First-principles data

* barium lanthanum tantalum oxide (Ba₂LaTaO₆) (#148), substitutional iridium impurity at the tantalum site (Ir_{Ta}), 1 out of 4: HISS theoretical widest gap near the Fermi level 2.427 eV, theoretical gap between filled and empty levels 2.160 eV, net spin moment of the cell 2 μB, largest spin moment on one atom 1.160 μB
* NbWGe2Si2 (P4mm): MS-B86bl density of states within about 0.4 eV of the Fermi level 0.264 states/eV per atom
* Ti5NbAl6 (Immm): r²SCAN density of states within about 0.4 eV of the Fermi level 0.727 states/eV per atom
* TaMn2Ge (Fm-3m), (110) surface, 4.2 Å film: WC net magnetic moment 1.10 μB/atom
* copper oxide (Cu₄O₃) (#141), substitutional tungsten impurity at the copper site (W_{Cu}) (4-fold site), 1 out of 16: r²SCAN lattice constant a 5.902 Å, lattice constant c 9.913 Å, mean distance from the doped site to its 4 nearest neighbours 1.926 Å, change in volume per atom 3.848 %
* ScHfPd4Ga2 (P-6m2), neutral Ga vacancy, 32-atom cell, from the pure elements: GGA-PBEsol formation energy 2.38 eV
* strontium cobalt copper phosphide (Sr₂CoCuP₂) (#187): MACE-MPA-0 (machine-learned potential) elastic constant C44 31.85 GPa, Poisson's ratio (Hill average) 0.275, longitudinal speed of sound in a polycrystal 5.006 km/s, transverse speed of sound in a polycrystal 2.790 km/s, elastic Debye temperature 337.5 K
* NbMoRu6 (P4/mmm), W substituting for Nb, 1 in 4: PET-OMat-S (machine-learned potential) substitution energy 0.34 eV
* chalcopyrite ZnSnP2 (I-42d), Re substituting for Zn, 1 in 8: GAM theoretical widest gap near the Fermi level 0.268 eV, theoretical gap between filled and empty levels 0.000 eV; vs measured: undoped ZnSnP2 (I-42d): band gap = 1.45 eV (298 K)
* rubidium lithium bromide (RbLiBr₂) (#71): PBEsol+D3 theoretical band gap 4.21 eV
* CrGe2F6 (P-1): r2SCAN+rVV10 formation energy -2.36 eV/atom
* intermetallic Y₃Sc₇, (100) slab, parent-cubic {110} orientation, thickness of about 8 Å, with replacement of the outermost scandium by zirconium: GGA-PBEsol density of states within about 0.2 eV of the Fermi level 1.766 states/eV per atom
* kesterite ZnCu₂GeTe₄, substitutional manganese impurity at the zinc site (Mn_{Zn}), 1 out of 4: r²SCAN lattice constant a 6.038 Å, lattice constant c 12.01 Å, mean distance from the doped site to its 4 nearest neighbours 2.695 Å, change in volume per atom 0.610 %
* titanium aluminum nitride (Ti₂AlN) (#194), substitutional magnesium impurity at the aluminum site (Mg_{Al}), 1 out of 8: HSE substitution energy 1.24 eV
* lithium nickel silicide (LiNi₂Si) (#225), (110) slab, 3.9 Å thick: GGA-PBEsol theoretical band gap 0.00 eV
* intermetallic V₃Ga₂ (100) surface (#127), 13.0 Å thick: r2SCAN+SOC density of states within about 0.2 eV of the Fermi level 0.742 states/eV per atom
* RhCo2 (P4/nmm): AM05 density of states within about 0.2 eV of the Fermi level 1.342 states/eV per atom, spin polarisation near the Fermi level -25.12 %, largest spin moment on one atom 1.627 μB
* intermetallic CaYIr (#216): r²SCAN lattice constant a 6.785 Å, density 6.830 g/cm³, mean distance to the nearest neighbour 2.938 Å, shortest distance between two atoms 2.938 Å
* marcasite-type NiSe2 (Pnnm), (100) surface, 9.7 Å film: GGA-PBEsol theoretical band gap 0.00 eV
* RbSe (P-62m): GGA-PBEsol elastic constant C44 9.15 GPa, Poisson's ratio (Hill average) 0.285, longitudinal speed of sound in a polycrystal 2.623 km/s, transverse speed of sound in a polycrystal 1.437 km/s, elastic Debye temperature 142.6 K
* MgCr5Te6Se2 (R3m): r²SCAN spin polarisation near the Fermi level 92.02 %, largest spin moment on one atom 3.855 μB, energy of mixing from MgCr5Te8 and MgCr5Se8 in the F-43m structure 15.23 meV/atom
* thorium nitride fluoride (ThNF) (#166), substitutional tantalum impurity at the thorium site (Ta_{Th}), 1 out of 8: HSE lattice constant a 3.957 Å, lattice constant c 20.44 Å, mean distance from the doped site to its 8 nearest neighbours 2.594 Å, change in volume per atom -1.330 %
* Ta5Fe (P4/mmm), (101) surface, 6.0 Å film: PBEsol+DMFT largest lasting moment of a d shell in the paramagnet 0.606 μB, largest instantaneous moment of a d shell 1.915 μB, mass enhancement of the quasiparticles 1.200
* calcium tin bismuth oxide (Ca₂SnBiO₆) (#146), neutral bismuth-on-calcium antisite (Bi_{Ca}) (site 1 of 2), supercell of 30 atoms: r²SCAN density of states within about 0.4 eV of the Fermi level 0.089 states/eV per atom